Calculated properties

| formula | space group | case | theory | remark | result |
|---|---|---|---|---|---|
| OH-terminated amorphous Al2O3 (7.2 OH nm⁻²) | - | trimethylaluminium adsorbed on a full inhibitor layer of bis(dimethylamino)dimethylsilane (bound by SiMe2(NMe2)2 + H* → SiC4H12N* + C2H7N; 1.8 per nm²), less one molecule per cell,, lateral cell area 1.11 nm², under 10 Pa of gas | transition-state theory on optB88-vdW//r2SCAN+rVV10 | not checked against measurements; one patch of a glass that a learned potential made; the slab has a lower form; with estimated vibrations | log10 θ_mol,eq (fractional, non-reactive) at 250 °C 0.0 |
| ferroelectric o-phase (Pca21) ZrO2 (001) layer between two grounded Ru (0001) contacts | - | 8-cation-plane film, Ru (hcp) strained to match, abrupt contacts, single-domain state, P vs. cubic fluorite | r2SCAN+rVV10 | not checked against measurements; the electrode is strained by up to 5.5% | film-center-to-bulk ratio of out-of-plane polarization 109 % |
| HfBr4 on clean W(110) | - | non-dissociative adsorption, θ = 0.88 nm⁻² | vdW-DF2 | at best metastable, as a reacted form is lower in r2SCAN+rVV10 | shortest bond from adsorbate Hf to surface W 2.67 Å |
| polar orthorhombic (Pca21) HfO2 with Mg on 3.12% of the cation sites and compensating vacancies on 1.56% of the O sites | - | clamped to the polar phase's (001) plane at -2% biaxial strain, in its own lowest orientation, one quasi-random Hf31MgO63 cell | r2SCAN+rVV10 | - | cell volume per cation 32.99 Å³; average biaxial film stress σ_f (compressive negative) -1.3 GPa |
| amorphous InGaZnO4 cooled from the melt at 3 K/ps | - | Zn atom (bonded to 4 O at 1.95 to 2.07 Å), quenched, defect-free, sample ID 2 | DFT-r2SCAN | such values missed their lab check; a learned potential made the glass | ⁶⁷Zn quadrupolar coupling constant C_Q -19.6 MHz; η (EFG) 0.80 |
| the reaction Ru(CH2CHCHCH2)(PhEt)* → Ru(CH2CHCCH2)(PhEt)* + H* on Ru(10-15) | - | PhEt: ethylbenzene | rev-vdW-DF2 | - | breaking C-H bond distance at the TS 1.62 Å; magnitude of the imaginary frequency at the transition state in the rigid-slab approximation 858 cm-1; net atomic Bader charges summed over the adsorbate in the transition state -0.66 e; E_ZPE(TS) − E_ZPE(IS) -0.16 eV |
| Al-substituted perovskite CaTiO3 (1 Al_Ti + 1 H_i per 8 f.u.) | - | most stable configuration found, fully relaxed, P1 symmetry, pseudocubic a ≤ b ≤ c | DFT (LDA) | not checked against measurements; includes local shifts around the defects | mean polar off-centring of titanium along the a axis 0.011 Å; mean Ti polar displacement ⟨u_b⟩ 0.014 Å; mean Ti polar displacement along the c axis 0.038 Å |
| the reaction SiHF3* → SiHF2* + F* on Si-terminated NiSi2(111) | - | - | rev-vdW-DF2 | - | breaking Si-F bond distance at the TS 1.81 Å; magnitude of the imaginary frequency at the transition state in the rigid-slab approximation 158 cm-1; net atomic Bader charges summed over the adsorbate in the transition state -0.42 e; E_ZPE(TS) − E_ZPE(IS) -0.05 eV |
| α-cristobalite SiO2(101) with 4.9 Si-H per nm² | - | etch step (*O)3SiH + H2O(g) → (*O)3Si(OH) + H2(g) (H2O replacing H), 1.63 nm² surface cell | transition-state theory on HSE06-D3(BJ)//r2SCAN+rVV10 with a ωB97M-V cluster correction | r2SCAN+rVV10 missed its lab check on barriers | decadic logarithm of the barrier-crossing frequency per vacant site in s⁻¹ from the gas at 1 Torr and 25 °C -22.5; decadic logarithm of the barrier-crossing frequency per vacant site in s⁻¹ from the gas at 1 Torr and 250 °C -11.9; decadic logarithm of the barrier-crossing frequency per vacant site in s⁻¹ from the gas at 1 Torr and 600 °C -6.2; log₁₀ of the surface reaction rate constant k (s⁻¹) from the adsorbed state at 25 °C -15.6 |
| the reaction Si2H6* + F* → SiH3SiH2* + HF* on Mo(111) | - | - | rev-vdW-DF2 | this method missed its lab check; the path may rise further; only an estimate, as no saddle converged; further bonds break past the saddle | reaction barrier referenced to the separately adsorbed reactants 0.09 eV |
| zinc-blende InP | F-43m, #216 | Co_i defect | r2SCAN+rVV10 | - | Bader charge of the Co atom in charge state +2 0.63 e; Bader charge of the Co atom in charge state +1 0.38 e |
| amorphous multicomponent oxide with In, Ga and Zn cations in a mole ratio of 2:1:1 | - | O atom (bonded to 2 In and 1 Ga; 2.79 Å from the defect) at an O vacancy holding one H (charge +1; as H on metal; the missing O was bonded to 2 In, 1 Ga and 1 Zn; nearest metals In at 2.1 Å, Zn at 2.2 Å, In at 2.2 Å, Ga at 2.5 Å and Zn at 3.0 Å) | LAK on r2SCAN geometries | such values missed their lab check; a learned potential made the glass | ¹⁷O quadrupolar coupling constant C_Q 3.93 MHz |
| c-BP | - | Ta_B defect, defect conc. 1E20/cm³, zero charge, 2 unpaired e⁻ | r2SCAN + T-matrix and Boltzmann transport | this method missed its lab check; leaves out scattering by the defect's spin or reorientation | mean phonon-defect scattering rate τ⁻¹ at 1.5 THz from the force-constant perturbation V_K alone 0.19 ns⁻¹; mean phonon-defect scattering rate τ⁻¹ at 2 THz from the force-constant perturbation V_K alone 0.64 ns⁻¹; mean phonon-defect scattering rate τ⁻¹ at 3 THz from the force-constant perturbation V_K alone 3.7 ns⁻¹; mean phonon-defect scattering rate τ⁻¹ at 4 THz from the force-constant perturbation V_K alone 15 ns⁻¹; mean phonon-defect scattering rate τ⁻¹ at 6 THz from the force-constant perturbation V_K alone 260 ns⁻¹; mean phonon-defect scattering rate τ⁻¹ at 8 THz from the force-constant perturbation V_K alone 190 ns⁻¹ |
| silicon (100)-(2×1) with a single hydrogen on each dimer atom | - | etch step (*Si)2(*SiH)SiH + NH3(g) → (*Si)(*SiH)SiH(NH2) + *SiH (NH3 breaking the Si-Si back bond), 1.18 nm² surface cell | HSE06-D3(BJ)//r2SCAN+rVV10 | not checked against measurements | E_ads before reaction (negative = bound) -0.27 eV; E(product) − E(separated reactants) 0.36 eV |
| hydroxylated monoclinic HfO2(-111), with 2.3 terminal OH and 2.3 bridging OH per nm² | - | Cl atom (bonded to Hf of the surface) of reacted SiCl2 (split into ClSi (on Hf and O) and Cl (on Hf)), coverage 0.76 per nm² | PBEsol ΔSCF on r2SCAN+rVV10 geometries | its lab check passed, but had no case like this; other products may be lower | BE(Cl 2p3/2) relative to E_vac of the surface prior to adsorption (single-line experimental calibration) 202.94 eV |
| w-GaN:Sc with Sc at 33.3% of cation sites | - | (0001) thin film, in-plane biaxial strain 0%, one Ga32Sc16N48 quasirandom supercell, homogeneous ferroelectric switching along the path through the planar h-BN-like configuration | HSE06 on r2SCAN+rVV10 geometries | - | computed energy band gap (at the transition state) 3.25 eV |